YbPdZn [Pnma, no. 62] by r2SCAN (remark: doubtful: the average over energy may be far from the value at the Fermi level itself, and can even change the other way) → density of states N(E) averaged over approximately E_F ± 0.4 eV 3.624 states/eV per atom
Pt3Ag [I4/mmm, no. 139] by r2SCAN+SOC → density of states N(E) averaged over approximately E_F ± 0.4 eV 0.993 states/eV per atom
W2ReMoSn2 [Cmcm, no. 63] by r2SCAN → density of states N(E) averaged over approximately E_F ± 0.4 eV 0.407 states/eV per atom, ΔE_mix vs. I4/mmm WMoSn and I4/mmm WReSn -12.55 meV/atom
MnCuFeGe3 [Imma, no. 74] by LDA → density of states N(E) averaged over approximately E_F ± 0.4 eV 0.737 states/eV per atom, spin polarisation in the vicinity of the Fermi level -8.67 %, maximum local spin moment 1.321 Bohr magnetons
NiCu2Al3 [P4/mmm, no. 123] by PBEsol → density of states N(E) averaged over approximately E_F ± 0.4 eV 0.232 states/eV per atom
Hf5Ti5Ge6 [Amm2], neutral Hf vacancy (next to 5 Ge, 6 Hf and 4 Ti), 32-atom cell by PBEsol → density of states N(E) averaged over approximately E_F ± 0.4 eV 0.607 states/eV per atom
PuZn2 [Fd-3m] by PBEsol → density of states N(E) averaged over approximately E_F ± 0.4 eV 1.792 states/eV per atom, spin polarisation in the vicinity of the Fermi level 68.59 %, maximum local spin moment 5.183 Bohr magnetons
PdIn2 [I4/mcm, no. 140], neutral missing Pd atom (v_Pd), 24-atom cell by LDA → density of states N(E) averaged over approximately E_F ± 0.4 eV 0.438 states/eV per atom
YAlC [Cmcm] by LDA → density of states N(E) averaged over approximately E_F ± 0.4 eV 0.153 states/eV per atom
Hf2NbTi2C5 [R-3m, no. 166], vanadium substitutional on Ti, 1 in 8 by PBEsol → density of states N(E) averaged over approximately E_F ± 0.4 eV 0.253 states/eV per atom
SrPd2GaSi [P4/nmm, no. 129], neutral missing Si atom (v_Si), 40-atom cell by r2SCAN+SOC → density of states N(E) averaged over approximately E_F ± 0.4 eV 0.490 states/eV per atom
MgLaRhSi2 [I-4m2, no. 119], Ge substitutional on Si (Ge_Si), 1 in 10 by PBEsol → density of states N(E) averaged over approximately E_F ± 0.4 eV 0.490 states/eV per atom
HfZrTaSe6 [P3m1, no. 156], Te substitutional on Se (Te_Se) (site 2 of 6), 1 in 24 by r2SCAN → density of states N(E) averaged over approximately E_F ± 0.4 eV 0.272 states/eV per atom
4Hb-TaS2, Ni substitutional on Ta (Ni_Ta) (site 1 of 2), 25% Ni by LDA → density of states N(E) averaged over approximately E_F ± 0.4 eV 0.500 states/eV per atom, net μ_spin per cell 0.000 Bohr magnetons, maximum local spin moment 0.000 Bohr magnetons
SnGe13 [Imm2] by vdW-DF3-opt2 → density of states N(E) averaged over approximately E_F ± 0.4 eV 0.053 states/eV per atom
MgY3Sc3Se8 [R-3m, no. 166], neutral missing Se atom (v_Se) (6-fold site), 30-atom cell by BEEF-vdW → density of states N(E) averaged over approximately E_F ± 0.4 eV 0.356 states/eV per atom
Sc2TiPt9 [P4/mmm, no. 123] by PBEsol → density of states N(E) averaged over approximately E_F ± 0.4 eV 0.500 states/eV per atom
ordered Hf0.5Ti0.5Se1.5Te0.5 [P3m1, no. 156], I substitutional on Te (I_Te), 1 in 4 by v2-sregTM → density of states N(E) averaged over approximately E_F ± 0.4 eV 0.450 states/eV per atom
Hf3Rh2NiInAl2 [Cm, no. 8], neutral missing Hf atom (v_Hf) (site 2 of 2), 27-atom cell by HSE12s → density of states N(E) averaged over approximately E_F ± 0.4 eV 0.480 states/eV per atom
Y4SeS4 [P-1, no. 2] by r2SCAN → density of states N(E) averaged over approximately E_F ± 0.4 eV 0.350 states/eV per atom
BaCu2Si [R-3m, no. 166] by vdW-DF-C09 → density of states N(E) averaged over approximately E_F ± 0.4 eV 0.444 states/eV per atom
Y8GaTe4S3 [R-3m], neutral Y vacancy (3-fold site), 32-atom cell by vdW-DF → density of states N(E) averaged over approximately E_F ± 0.4 eV 0.383 states/eV per atom
RhPdO2 delafossite, neutral missing Rh atom (v_Rh), 28-atom cell by PBEsol → density of states N(E) averaged over approximately E_F ± 0.4 eV 0.527 states/eV per atom
Mg3Ir2PtIn3 [P-62m, no. 189], neutral interstitial N atom (N_i), 27-atom cell by r2SCAN → density of states N(E) averaged over approximately E_F ± 0.4 eV 0.396 states/eV per atom